- Au (001)/BaO-terminated BaTiO₃ (001): r2SCAN+rVV10 with HSE06 band edges Schottky barrier height for electrons 2.37 eV
- Fd-3m YRh₂ (100)/P2₁ HfZrO₄ (001) [ferroelectric hafnia (100)]: r2SCAN+rVV10 with HSE06 band edges (remark: this method failed a lab check: a barrier's change between two metals on one substrate) Schottky barrier height for electrons 1.56 eV, Schottky barrier height for holes 4.16 eV
- Mg deposited on diamond (111): r2SCAN with HSE06 band edges (remark: this method failed its lab check) Schottky barrier height for electrons 4.15 eV, Schottky barrier height for holes 1.15 eV; vs measured: Mg on C (diamond): Schottky barrier for holes 0.94 eV ((001) face, hydrogen-terminated surface, I-V)
- Rh (110)–1L arsenene interface: r2SCAN+rVV10 with HSE06 band edges (remark: the sheet didn't stay whole; this method failed a lab check: a barrier's change between two contacts, against spectra) Schottky barrier height for electrons 0.978 eV, Schottky barrier height for holes 1.127 eV